{"formula": "PbMgC2O6", "sg": "R-3", "xc": "r²SCAN", "atomic volume [Å^3/atom]": 11.6}
{"formula": "Y2ScAg3", "sg": "P4/mmm", "xc": "BEEF-vdW", "atomic volume [Å^3/atom]": 23.2}
{"formula": "Cd6ZnTe7", "sg": "R3m", "xc": "HSE06", "min. optical phonon freq. at Γ (imag. as negative) [cm⁻¹]": 17.60}
{"formula": "BaYbB2O6", "sg": "R-3", "xc": "PBEsol", "remark": "doubtful: differences from other cells or methods may come from unequal k-meshes, smearings or other settings; without LO-TO splitting", "highest phonon wavenumber at q = 0 (without LO–TO splitting) [cm⁻¹]": 1225}
{"formula": "Ca2ZnNi2", "sg": "Immm", "case": "-0.8% (100) biaxial strain", "xc": "r²SCAN", "min. optical phonon freq. at Γ (imag. as negative) [cm⁻¹]": 112.7}
{"formula": "MgCd3Se2S2", "sg": "Cmm2", "xc": "r²SCAN", "hole eff. mass (directional harmonic avg.) [m_e]": 0.423, "largest normal-mode wavenumber at the simulation cell's Brillouin-zone center [cm⁻¹]": 324.7, "E_mix (ref. MgCd3S4 and MgCd3Se4, both P-43m) [meV/atom]": 5.897}
{"formula": "MgAgIn", "sg": "F-43m", "xc": "PBEsol", "D(E) averaged from about 0.2 eV below to about 0.2 eV above E_F [states/eV per atom]": 0.401, "Fermi velocity averaged over the Fermi surface [10⁵ m/s]": 10.96, "Voigt–Reuss–Hill shear modulus [GPa]": 17.13, "E_Hill [GPa]": 46.87, "elastic stiffness constant C11 [GPa]": 80.02, "elastic stiffness constant C12 [GPa]": 48.80}
{"formula": "Ba3Lu4O9", "sg": "R32", "case": "+5.4% shear strain between [11-20] and [1-100]", "xc": "PBEsol", "min. optical phonon freq. at Γ (imag. as negative) [cm⁻¹]": 16.51, "orientationally averaged electronic relative permittivity ε_r,∞": 4.428, "zero-frequency electronic refractive index (directional average)": 2.104}
{"formula": "Mn4ZnAl", "sg": "Cmmm", "xc": "PET-OMat-S (machine-learned potential)", "remark": "without LO-TO splitting", "highest phonon wavenumber at q = 0 (without LO–TO splitting) [cm⁻¹]": 375}
{"formula": "K4NaLi3S2Se2", "sg": "Fmm2", "xc": "r²SCAN", "theoretical band gap [eV]": 3.26}
{"formula": "In3GaAs4", "sg": "Amm2", "xc": "PET-OMAD-S (machine-learned potential)", "largest normal-mode wavenumber at the simulation cell's Brillouin-zone center [cm⁻¹]": 239.9, "E_mix (ref. InAs and GaAs, both P42/mnm) [meV/atom]": 13.71}
{"formula": "Sr2Mg2HfScPt4", "sg": "C222", "xc": "mBEEF", "atomic volume [Å^3/atom]": 22.3}